We ran r2SCAN+rVV10 on Lu2Ta2W3Re2 (space group I4/mmm) and found that its shear modulus is 85 GPa and its Young's modulus is 215 GPa.
We ran r²SCAN on PmN (space group Fm-3m) and found that its formation energy is -1.69 eV per atom.
When platinum digermanide (PtGe2) (space group Fm-3m) is calculated with r²SCAN, the magnetic moment is 0.00 μB per atom.
When NaSrPd4Si4 (space group Cmmm) is calculated with r²SCAN, the volume is 17.8 Å³ per atom.
When the (110) surface of LaWB4 (space group Cmmm) is calculated with r2SCAN+rVV10, the surface energy is 2.35 J/m².
We ran r²SCAN on ZnAlReO3N (space group P-4m2) and found that its volume is 10.2 Å³ per atom.
We ran r2SCAN+rVV10 on LaBi4Ni2O4 (space group I4/mmm) (remark: the magnetic order is undecided) and found that its magnetic moment is 0.16 μB per atom.
We ran r²SCAN on Zr5Si2P2 (space group Cmce) and found that its volume is 18.3 Å³ per atom.